* (1,5-cyclooctadiene)(ethylcyclopentadienyl)iridium adsorbed on hydroxylated α-Al2O3(0001), with 15.3 bridging OH per nm², coverage 0.73 per nm², intact: HSE06-D3//r2SCAN+rVV10 (remark: not checked against measurements) adsorption energy (negative if bound) -1.14 eV
* H-decorated O vacancy near the interface of amorphous HfO2 on amorphous InGaZn4O7, 1.8 Å from interface 1 on the amorphous HfO2 side: DFT-r2SCAN (remark: one site in one model; the defect moves or rebonds away from this site; a lower structure may be missing; the passivant doesn't stay bonded at the defect; not checked against measurements) binding energy (positive if bound) relative to interstitial H 4.7 Å into the amorphous HfO2 (Fermi level at the VBM of amorphous InGaZn4O7) -0.76 eV, binding energy (positive if bound) relative to interstitial H 4.7 Å into the amorphous HfO2 (Fermi level at mid-gap of amorphous InGaZn4O7) -0.76 eV, binding energy (positive if bound) relative to interstitial H 4.7 Å into the amorphous HfO2 (Fermi level at the CBM of amorphous InGaZn4O7) -0.76 eV
* amorphous Si3N4 with 4.3 NH2 and 4.3 NH per 100 Å² of surface, reaction Ru(tmm)(CO)3 → Ru(tmm)(CO)2* + CO (Ru(tmm)(CO)3 = tricarbonyl(trimethylenemethane)ruthenium) at a full inhibitor layer of benzoic acid (bound by PhCOOH + NH2* → C7H5O2* + NH3; 4.3 per nm²), less one molecule per cell,, cell footprint 1.16 nm², gas pressure set to 10 Pa: transition-state theory on rev-vdW-DF2//r2SCAN+rVV10 (remark: not checked against measurements; a higher saddle may lie on the way; from a constrained structure, not a true saddle; its edge-sharing tetrahedra may be unusually reactive; one patch of a glass that a learned potential made; the slab has a lower form; with estimated vibrations) log10 of the net rate per site in s⁻¹, ignoring competing reactions (150 °C) -33.6, log10 of the net rate per site in s⁻¹, ignoring competing reactions (250 °C) -27.2, log10 of the net rate per site in s⁻¹, ignoring competing reactions (350 °C) -22.9
* an adatom of Cu on free-standing monolayer 1T-HfS2: rev-vdW-DF2 (remark: a shallow level, mostly set by the cell's size; depends on the cell's size; such values missed their lab check) transition level above valence band (+1/0) 0.98 eV, transition level below conduction band (+1/0) 0.25 eV, transition level relative to the vacuum level (+1/0) -5.54 eV
* Ru_Ti substitutional defect in amorphous TiB2, averaged over the different sites: RPBE on r2SCAN geometries (remark: not checked against measurements; a learned potential made the glass; some hops differ from the host atom's; sites were chosen for an easy hop of the host's atom) binding energy to a neighbouring Ti vacancy (positive if they attract) -0.01 eV, activation energy of the vacancy hop relative to Ti's own (barrier difference less binding) -0.06 eV
* a-In-Zn-O (cation ratio In:Zn = 5:1), In atom (bonded to 5 O at 2.08 to 2.26 Å), defect-free, melt-quenched sample 1: r2SCAN with semicore states (remark: such values missed their lab check, which had only other elements; a learned potential made the glass) quadrupole coupling C_Q of ¹¹⁵In 335 MHz
* SiC (carborundum) in P6_3mc, Pb_Si substitutional defect at a (0001) double Shockley SF (DSSF) with (6,2) stacking, 4H polytype, Zhdanov notation read toward the Si face, charge state 0, relative to the same defect at the bulk h site: HSE06 on r2SCAN geometries (VASP) (remark: not checked against measurements) site energy (0.9 Å from the fault's middle towards the anion face, in cubic stacking) 0.043 eV, site energy (1.6 Å from the fault's middle towards the cation face, in cubic stacking) 0.042 eV
* W(110) (clean surface), ordered monolayer of the phosphonic acid C6H7O3P (R-PO(OH)2 → RPO3H* + ½ H2, R = phenyl), molecular coverage 3.54 nm⁻², 1 per periodic cell: optB88-vdW on rev-vdW-DF2 geometries (remark: not checked against measurements) reaction energy per molecule (from the uncoated surface and the gas, negative if favourable) -3.23 eV
* the gas-phase reaction WCl5 + SiH(NH2)3 → WHCl4 + SiCl(NH2)3, second reactant: a molecular model of a hydride on nitride; surface modeled: silicon nitride: transition-state theory with Eckart tunneling on ωB97M-V//ωB97X-D3(BJ) (remark: not checked against measurements; another of the model's groups binds in the highest saddle, which may lie too low; overstated, as the saddle lies below the reactants; strong spin-orbit coupling is left out) log10 of the rate constant in cm³ molecule⁻¹ s⁻¹ (100 °C, high-pressure limit) -17.9, log10 of the rate constant in cm³ molecule⁻¹ s⁻¹ (200 °C, high-pressure limit) -17.6, log10 of the rate constant in cm³ molecule⁻¹ s⁻¹ (300 °C, high-pressure limit) -17.4, log10 of the rate constant in cm³ molecule⁻¹ s⁻¹ (400 °C, high-pressure limit) -17.2
* amorphous Sn-Zn oxide (Sn:Zn = 1:2): DFT-r2SCAN (remark: a learned potential made the glass; not checked against measurements) share of linked metal-oxygen polyhedra that share a corner 80 %, share of linked metal-oxygen polyhedra that share an edge 20 %, share of linked metal-oxygen polyhedra that share a face 0 %
* gas-phase dissociation AlH2(OEt) → AlH2 + OEt: CCSD(T)//ωB97X-D3(BJ) (remark: not checked against measurements; a structure keeps a stray imaginary mode) bond dissociation energy at 0 K 5.01 eV
* gaseous VS2, name: vanadium disulfide: r2SCAN-D4//ωB97X-D3(BJ) (remark: not checked against measurements; not a one-electron transition, so may not be a spectrum's first strong band) anion vertical detachment energy 2.87 eV